First-principles data

compound; symmetry; theory; energy of formation [eV per atom]; experiment
O1 V2 Zr2; Fd-3m; DFT-PBEsol; -1.12; -
Cs1 La1 Si4; P-3m1; DFT-r2SCAN; -0.33; -
Al44 La1 Si15; P4/m; DFT-r2SCAN; 0.15; -
La2 Lu3 Na1; P-3m1; DFT-r2SCAN; 0.08; -
N11 Sb4 Sc12; P-3m1; DFT-r2SCAN; -1.80; -
Ra3GaN3; Cmce; DFT-r2SCAN; -0.38; -
Ru4ZnSi3; P4/mmm; DFT-r2SCAN; -0.54; -
monoclinic GaTe; -; HSE06+D3; -0.40; formation enthalpy = -78 kJ/mol (298 K, calorimetry)
Al1 Pt1 Ti1; Pnma; DFT-r2SCAN; -0.96; -
Sm6Ge2RuS14; P3; DFT-r2SCAN; -1.75; -
Co1 P1 Ti1; Pnma; DFT-r2SCAN; -1.13; -
Mg1 O4 V2; I41/a; r²SCAN+U; -2.70; -
Al2 Li1 Mg1 Sb1 Te3; Cm; r²SCAN+rVV10; -0.70; -
AuZnGa; F-43m; DFT-r2SCAN; -0.21; -
Ge1 K1 Na1 O5 Ti1; P1; DFT-r2SCAN; -2.33; -
Mg23 Nd6 Si1; Fm-3m; DFT-r2SCAN; -0.17; -
B1 Cs1 I4; F-43m; r²SCAN+rVV10; -0.59; -
In1 N6 Re3; I41/amd; DFT-r2SCAN; 0.13; -
Ba2 Ca6 Rh1; Fm-3m; r²SCAN+rVV10; -0.12; -
Hf2 N3 Tl1; P21/m; DFT-r2SCAN; -1.37; -
Ga4GeBiAs2; Pmm2; DFT-r2SCAN; -0.17; -
Ir1 O6 Ti2; P42/mnm; DFT-r2SCAN; -2.45; -
Br3 Li1 Y2; I4/mmm; DFT-r2SCAN; -1.47; -
Bi6 Fe1 Ge4 Te18 Tl1; P-3m1; r²SCAN+rVV10; -0.14; -